Calculated properties

Calculations on cubic barium zirconate (+3% [110]/[001] shear strain) with SG4 yield an energy relative to the unstrained cell of 3.485 meV/atom and a shear stress of 2.550 GPa.
With PET-OMat-S (machine-learned potential), we obtain for GeSi3 (P-4m2) (+1.5% shear strain between [100] and [001]) an energy relative to the unstrained cell of 1.109 meV/atom and a shear stress of 1.079 GPa.
With MACE-MPA-0 (machine-learned potential), we obtain for BaSrCa2P2O (I4mm) (+0.5% uniaxial strain along [001]) an energy relative to the unstrained cell of 0.177 meV/atom and a uniaxial stress, positive in tension of 0.454 GPa.
Calculations on MgZnGeS4 (I-4) (-2.4% uniaxial strain along [110]) with DFT-r2SCAN yield an energy relative to the unstrained cell of 2.794 meV/atom and a uniaxial stress, positive in tension of -1.726 GPa.